Simulation summary

| Crystal | Symmetry | System | Theory | Remark | Result |
|---|---|---|---|---|---|
| orthorhombic La2CoIn | Cmcm | - | DFT-PBEsol | - | cell volume per atom 25.8 Å³/atom |
| tetragonal MoIr3Al2 | P4/mmm | (101) facet, 13.8 Å film | DFT-r2SCAN | - | work function Φ 4.23 eV |
| triclinic Hg2Zn5Se2Te5 | P1 | neutral V_Se center (next to 1 Hg and 3 Zn), 28-atom cell | DFT-HSE06 | doubtful: a label or description may not fit the structure that was computed | calculated widest band gap in the vicinity of the Fermi level 1.438 eV; calculated gap between the highest occupied and lowest unoccupied levels 1.438 eV |
| monoclinic LiCa2NTe | C2/m | - | DFT-r2SCAN | - | cell volume per atom 20.4 Å³/atom |
| rhombohedral InGa5Sb6 | R3 | As_Sb center (site 4 of 4), 1 in 24 | DFT-HSE06 | doubtful: it includes the strain energy of another functional's geometry | ΔE_sub -0.10 eV |
| tetragonal WRuCo2 | P4/mmm | neutral V_Ru center, 32-atom cell | DFT-r2SCAN | - | average nearest-neighbor outward relaxation at the defect site -0.038 Å; maximum host-atom displacement Δr_max 0.104 Å |
| tetragonal V3W2Al | P4/mmm | neutral W_Al center, 24-atom cell | DFT-PBEsol | - | N(E) within ~0.4 eV of EF 0.834 states/eV per atom |
| rhombohedral Cr2AlC | R3m | (11-20) facet, 7.0 Å film | DFT-PBEsol | - | surface energy 2.92 J m-2 |
| Sr3Bi2 | R-3 | As substituting for Bi, 1 in 12 | DFT-PBEsol | - | calculated gap between the highest occupied and lowest unoccupied levels 0.000 eV |
| GdPdAl | - | (10-10) film, about 12 Å thick, with Sc for the outermost Gd | DFT-PBEsol | - | work function Φ 3.47 eV |
| monoclinic Sr3Au2Ga4 | C2/m | (010) facet, 4.5 Å film | DFT-PBEsol | - | N(E) within ~0.2 eV of EF 0.473 states/eV per atom |
| hexagonal Rb2NaAs | P63/mmc | (10-10) facet, 9.3 Å film | DFT-HSE06 | - | IP 2.36 eV |
| monoclinic Au4ZnCdSi2Se8 | Pm | - | DFT-HSE06 | - | calculated density 6.592 g/cm^3; average nearest-neighbor distance ⟨dNN⟩ 2.367 Å; cell parameter a 6.774 Å; lattice parameter b 7.927 Å; c-axis lattice parameter 7.758 Å; conventional unit-cell parameter β 90.50 ° |
| Hf2ZrS4Se2 | - | nanosheet | SCAN | - | IP 6.45 eV |
| monoclinic Lu2Sc4Zn5Si | C2/m | - | MACE-MPA-0 (machine-learned potential) | - | bulk modulus 67 GPa |
| tetragonal Ti2Ru3Ga | P4/mmm | - | HSE12s | - | N(E) within ~0.2 eV of EF 0.343 states/eV per atom |